Calculated properties

Within PET-OMAD-S (machine-learned potential), MgZnSSe (space group Cc) is found to have a mixing enthalpy with respect to I-42d Mg$_{2}$SSe and I-42d Zn$_{2}$SSe of 9.600 meV per atom.